Computed values

According to HSE06 on r²SCAN+rVV10 geometries, an unsupported (100) nanosheet comprising 6 cationic layers of antipolar Pbca-Hf0.5Zr0.5O2 (indices based on a 10.0 × 5.2 × 5.1 Å unit cell, layered Hf/Zr ordering, 2 adsorbed NH3 per face, 27 Å² surface cell) (remark: this method missed its lab check; sensitive to the arrangement of H; the k-mesh can miss a band edge) has an ionization energy (IE) from the bulk VBM to the mean vacuum level of the two faces of 5.30 eV.
According to one-shot HSE06 on r²SCAN+rVV10 orbitals and geometries, a free-standing (111) film of 6 cation layers cut from polar orthorhombic (Pca21) ZrO2 (polar axis c, with 1 × (OH⁻ added on the positive face and H⁺ added on the negative face), doped with 2 N for O and 1 O vacancy per 46 Å² cell, dopants in the middle layers) (remark: not checked against measurements; the doped film is only metastable; sensitive to the arrangement of H; the k-mesh can miss a band edge) has an ionization energy at the positive polar face of 7.30 eV, a VBM depth below the vacuum level of the negative polar face of 6.68 eV, an E_ea (positively polarised face) of 2.21 eV, an electron affinity (negative polarization face) of 1.59 eV and a calculated bandgap (counting any surface states) of 5.1 eV.